A neutral H interstitial defect (H$_{\mathrm{i}}$) in ScSeS (space group C2/m) (cell size N$_{atoms}$ = 36) was studied in DFT-HSE06 (remark: doubtful: a missing or small moment may come from starting with too little spin, or none), where its computed energy gap between occupied and unoccupied states equals 0.000 eV.